Ga₂TeSe (P3m1, no. 156), +0.8% biaxial strain in the (0001) plane by PBE+D3(BJ) -> perpendicular strain ε⊥ along the (0001) normal -0.578 %